Simulation summary

Calculations on trigonal LiSb2Te (space group P-3m1) with r2SCAN, from the optical spectrum yield a plasma energy of the free electrons of 7.33 eV. Calculations on orthorhombic Pt5Ga3 (space group Cmmm) with r2SCAN, from the optical spectrum yield a plasma energy of the free electrons of 4.86 eV. Calculations on trigonal LiSc2Cu3P4 (space group P3m1) with r2SCAN+rVV10, from the optical spectrum yield a plasma energy of the free electrons of 4.02 eV. With PBEsol, from the optical spectrum, we obtain for CsCl-type CaTl (space group Pm-3m) (wavelength: 555, thickness: 10) a plasma energy of the free electrons of 6.43 eV. With r2SCAN, from the optical spectrum, we obtain for tetragonal NaSrHg2 (space group P4/mmm) a plasma energy of the free electrons of 5.73 eV. With r2SCAN+rVV10, from the optical spectrum, we obtain for hexagonal Li5Ir2PdPt2 (space group P-6m2) (wavelength: 633, thickness: 10) a plasma energy of the free electrons of 6.73 eV. Calculations on Au3Zn (space group I4/mmm) with r2SCAN, from the optical spectrum yield a plasma energy of the free electrons of 6.85 eV. Calculations on orthorhombic CaLuNi (space group Cmcm) with r2SCAN, from the optical spectrum yield a plasma energy of the free electrons of 3.42 eV. With r2SCAN, from the optical spectrum, we obtain for cubic AcB6 (space group Pm-3m) a plasma energy of the free electrons of 5.86 eV. Calculations on ThSbTe (space group P4/nmm) with r2SCAN, from the optical spectrum yield a plasma energy of the free electrons of 4.15 eV. Calculations on tetragonal LiGe (space group P4/mmm) with r2SCAN, from the optical spectrum yield a plasma energy of the free electrons of 9.63 eV. With r2SCAN, from the optical spectrum, we obtain for orthorhombic SrNbO3 (space group Pnma) a plasma energy of the free electrons of 4.66 eV. With r2SCAN+rVV10, from the optical spectrum, we obtain for Ga7Al (space group Pm) (wavelength: 633, thickness: 10) a plasma energy of the free electrons of 4.66 eV. Calculations on cubic MgZrPt (space group F-43m) (wavelength: 633, thickness: 10) with PBEsol, from the optical spectrum yield a plasma energy of the free electrons of 3.53 eV. Calculations on tetragonal ZrGa3SiTe (space group P4/nmm) with r2SCAN, from the optical spectrum yield a plasma energy of the free electrons of 6.02 eV. With r2SCAN, from the optical spectrum, we obtain for rhombohedral Ta2CN (space group R-3m) a plasma energy of the free electrons of 7.42 eV.